| Crystal | Symmetry | System | Theory | Remark | Result |
|---|---|---|---|---|---|
| ethanethiol molecule adsorbed on the clean (110) surface of InP | - | coverage 0.68 × 10¹⁴ cm⁻², molecular state | ωB97M-V//r2SCAN+rVV10 | the same calculation in r2SCAN+rVV10 missed its lab check | adsorption energy, negative when adsorption is favourable -1.05 eV |
| Si30C10O55H30 supercell representing OSG (SiCOH) with 1 terminal methyl per 3 Si | - | reaction Si-O + HCl → Si-Cl + H-O of one molecule with one Si-O bond, at one Si–O–Si linkage of 122°, 1.65 Å breaking bond selected for a low-energy saddle point, target Si bonded to 3 O and 1 C, leaving O to 2 Si | transition-state theory on r2SCAN+rVV10 | not checked against measurements; the glass is a bond-switching model; rough, as the saddle's unstable mode wasn't resolved; no tunnelling or back reaction | common logarithm of the preexponential factor A in s⁻¹ (T = 25 °C, zero-point contribution included) 10.5; log10 of the rate constant in s⁻¹ from the pre-reaction complex at 400 °C 1.9; base-10 logarithm of the per-bond reaction rate in s⁻¹ under equilibrium with the gas phase (p = 1 bar, T = 400 °C) -1.7; common logarithm of the preexponential factor A in s⁻¹ (T = 400 °C, zero-point contribution included) 11.0; log10 of the rate constant in s⁻¹ from the pre-reaction complex at 900 °C 5.9; base-10 logarithm of the per-bond reaction rate in s⁻¹ under equilibrium with the gas phase (p = 1 bar, T = 900 °C) 1.3 |
| isolated system of one neutral nickel atom and one neutral antimony atom | - | lowest electronic state found, classical scattering, repulsive part of the potential, vs. center-of-mass energy | scalar-relativistic LDA | not checked against measurements | momentum-transfer cross section at 100 eV 4.27 Å²; momentum-transfer cross section at 300 eV 2.77 Å²; momentum-transfer cross section at 1000 eV 1.51 Å²; momentum-transfer cross section at 3000 eV 0.803 Å² |
| bare Pt(111) | - | etch step CH3F(g) → CH3 (on 1 Pt) + F (on 1 Pt) (CH3F breaking its C-F bond), 1.07 nm² cell | transition-state theory on RPBE//r2SCAN+rVV10 | not checked against measurements; its electronic state is in doubt | log10 of the reaction rate per free site (s⁻¹) from the gas at 1 Torr and 25 °C -33.8; log10 of the reaction rate per free site (s⁻¹) from the gas at 1 Torr and 250 °C -17.8; log10 of the reaction rate per free site (s⁻¹) from the gas at 1 Torr and 600 °C -9.0 |
| an isolated pair of neutral Nb and Ag atoms | - | lowest electronic state found, relative to the separate atoms | scalar-relativistic PBE0 | not checked against measurements | potential energy of interaction with the atoms 0.7 Å apart 944.5 eV; potential energy of interaction with the atoms 0.8 Å apart 554.9 eV; potential energy of interaction with the atoms 0.9 Å apart 330.4 eV; potential energy of interaction with the atoms 1 Å apart 202.6 eV; potential energy of interaction with the atoms 1.1 Å apart 127.5 eV; potential energy of interaction with the atoms 1.2 Å apart 81.71 eV |
| Si dangling bond back-bonded to two Si and one O near the interface of the HfO2/SiO2/Si(001) stack | - | 0.6 Å into the Si from interface 1, the upper (001) face of Si against SiO2, total charge 0, reaction: Si• + H2 → Si-H + H | LC-ωPBE + transition-state theory with a kT/h prefactor | one path at one site in one model; the released atom ends up bonded, not free; the same calculation in HSE06 missed its lab check | log10(kf/s⁻¹) with zero-point energy correction at 125 °C -3.5; log10(kf/s⁻¹) with zero-point energy correction at 400 °C 3.4; log10 of the reverse-reaction rate per second with zero-point vibrational energy correction, 125 °C 3.4; log10 of the reverse-reaction rate per second with zero-point vibrational energy correction, 400 °C 7.5 |
| clean ruthenium (0001) surface | - | tetraisopropoxohafnium adsorbed on a full inhibitor layer of butanethiol (bound by BuSH → C4H9S* + ½ H2; 5.7 per nm²), lateral cell area: 1.57 nm² | r2SCAN+rVV10 | not checked against measurements | molecular E_ads, negative for exothermic adsorption -0.85 eV |
| Al7ScN8 | Cm | substitutional Ru on the Sc site, atomically ordered alloy | r2SCAN with HSE06 band edges | - | most positive stable charge state 3 e; minimum stable charge q_min -2 e |
| 4H-silicon carbide | P6_3mc | substitutional Al on the C site, lowest-energy configuration for each charge state | r²SCAN | the same atoms are lower as another defect; the spin is unsure; not checked against measurements | min eig(Pij), elastic dipole tensor, q = +1, EF − E_VBM = 0 (positive for expansion) 21.8 eV; intermediate principal value of the elastic dipole tensor (positive = expansive) for charge state +1, Fermi level at the VBM 21.8 eV; highest principal component of the elastic dipole tensor, P_max (charge state +1, Fermi level at the valence band maximum, positive for expansion of the host) 29.9 eV |
| O-deficient site (V_O) with 2 H added, close to the a-Al2O3/a-SiO2 interface | - | d_int = 1.2 Å (in a-Al2O3, from interface #1) | HSE | one site in one model; a metastable level; the passivant doesn't stay bonded at the defect; includes a wider rearrangement of the stack; an unsure charge correction; this method missed its lab check | (+4/+3) charge transition level above the a-Al2O3 VBM 3.40 eV; (+3/+2) charge transition level above the a-Al2O3 VBM 1.55 eV |
| the gas-phase dissociative electron attachment e⁻ + CoBr(CO)2 → CoBr(CO)⁻ + CO | - | - | PBE0-D3(BJ)//ωB97X-D3(BJ) | not checked against measurements | 0 K thermochemical threshold energy -0.68 eV |
| gallium nitride | - | Ni at an interstitial site, at the global minimum of its migration energy profile | HSE | not checked against measurements | Ω_rel at q = 0 12.8 Å3 |
| a free-standing (110) film of 8 cation layers cut from cubic (Fm-3m) HfO2 | - | with 3 H2O taken up on each face per 36 Å² cell | r2SCAN+rVV10 | not checked against measurements; the film left that phase as it relaxed, and what it became depends on the search; some molecules are loosely bound and turn easily; sensitive to the arrangement of H | mean bond length of oxygen with 3 cation neighbours on the face of higher vacuum level E_vac 2.06 Å; mean net atomic charge from Bader analysis for oxygen bonded to 3 cations at the surface with the higher vacuum energy level -1.31 e; avg. bond length of OH bound to 1 cation (higher-E_vac face) 2.00 Å; mean net charge per OH from Bader analysis (bound to 1 cation, higher-vacuum-level face) -0.67 e; mean bond distance of OH bridging 2 cations on the side with the higher vacuum level 2.17 Å; average partial charge (Bader) on OH attached to 2 cations on the face where the vacuum level is higher -0.69 e |
| reaction Ti(N(CH3)2)2* → Ti(CH3NCH2)(N(CH3)2)* + H* on N/Ti-terminated TiN(100) | - | - | rev-vdW-DF2 | this method missed its lab check; the barrier may be too low, as DFT didn't follow the whole path; the top lies below the separated reactants or products | activation energy (Ea) relative to the adsorbed reactant state 0.40 eV |
| the gas-phase ion-pair formation e⁻ + 4-MeOC6H4NH2 → C6H6NO⁺ (SMILES Nc1ccc([O])cc1) + CH3⁻ + e⁻ | - | parent molecule: 4-methoxyaniline | B2GP-PLYP-D3(BJ)//ωB97X-D3(BJ) | not checked against measurements | 0 K thermochemical threshold energy 9.43 eV |
| alpha-Al2O3 | R-3c | Ge on Al's site, charge -1, no free-carrier scattering, 1e20 defects/cm³ | HSE06 (partly with r2SCAN force constants) + T-matrix and Boltzmann transport | the same calculation in r2SCAN missed its lab check on dopants that give free carriers; the defect's scattering is probably a little low | κL (⊥ c, 300 K) 27.0 W/(m K); κph(300 K) along c 27.3 W/(m K) |